DFT results

- TiMoCo₃Al₃ intermetallic [P4̄m2]: vdW-DF2 calculated band gap 0.00 eV
- CdZrN₂ (cadmium zirconium nitride) [I4₁/amd]: HSEsol calculated band gap 1.50 eV
- Ni₇Ge (nickel germanide) [P6̄m2]: PBEsol+SOC calculated band gap 0.00 eV
- Cs₂KVBr₆ (cesium potassium vanadium bromide) [Fm3̄m], spin-restricted: DFT (LDA) calculated band gap 0.00 eV
- Cd₂PbSeTe₂ [Cm]: hybrid DFT (HSE06) calculated band gap 1.93 eV
- SnMgPb₂Se₂S₂ [Pm]: DFT (r2SCAN) calculated band gap 0.00 eV
- HfCoPdIn intermetallic [P4/nmm]: BEEF-vdW calculated band gap 0.00 eV
- ScBiO₃ (scandium bismuth oxide) [C2/m]: hybrid DFT (HSE06) calculated band gap 3.37 eV